With DFT (PBEsol), we obtain for Mg3ZnSi4O12 [C2] (remark: doubtful: the cell and its end members may not have kept one structure) a mixing enthalpy with respect to C2/c MgSiO₃ and C2/c ZnSiO₃ of -0.845 meV atom⁻¹.